formula  symmetry  case  theory  result
Ga3PdSc4  Pmm2, #25  Ta_Sc defect (next to 7 Ga), substitution level 1/16  DFT (r2SCAN)  lattice parameter along the a axis 3.504 Å; lattice parameter b 4.171 Å; length of lattice vector c 10.42 Å; average nearest-neighbor distance at the 7-coordinate dopant site 2.784 Å; change in average atomic volume -1.425 %
Sn2AgPd9  P4/mmm, #123  -  DFT (r2SCAN)  lattice parameter along the a axis 4.011 Å; length of lattice vector c 11.82 Å